Simulation summary

| Compound | Space group | System | lab value | Theory | Result |
|---|---|---|---|---|---|
| tetragonal Nb2CoIrSi2 | P-4m2, #115 | 2 + 2 superlattice | - | PET-OMat-S (machine-learned potential) | bulk modulus 188 GPa |
| CoNiCuSn | Pm | 2 + 2 superlattice | - | GGA-PBEsol | volume 12.7 Å³/atom |
| ferroelectric lithium tantalate | R3c, #161 | - | a = 5.152, c = 13.778 Å (stoichiometric composition), density 7.454 g/cm³ (R3c) | HSE06 | lattice constant a 5.139 Å; lattice constant c 13.78 Å; density 7.455 g/cm³; mean distance to the nearest neighbour 1.936 Å; mean distance from Li to its 6 nearest neighbours 2.163 Å |
| tetragonal EuFCl | P4/nmm, #129 | - | - | mTASK | largest spin moment on one atom 6.755 μB |